First-principles data

SnSe (tin selenide) in Ama2 was studied in r2SCAN+rVV10, where its ρ equals 6.09 g/cc and its atomization energy per atom equals 3.55 eV atom⁻¹. Measurements on SnSe (Pnma) find a density of 6.179 g/cm³ (273 K) and a cohesive energy of 619 kJ/mol (heats of formation).
Within r²SCAN, Dy2HgSn2 in P4/mbm is found to have a ρ of 9.75 g/cc and a DOS(EF) of 0.358 per eV per atom.